V_As–F pair near the Al2O3/In0.5Ga0.5As(001) heterointerface, cation-terminated substrate, 2.0 Å deep in In0.5Ga0.5As, from interface 1 at its cation-terminated top (001) face bordering Al2O3 / TASK (remark: one site in one model; one charge is only metastable; its depth differs with its charge; the same calculation in HSE06 missed its lab check) / energy of the +1/0 transition level relative to the valence-band edge of In0.5Ga0.5As: -0.28 eV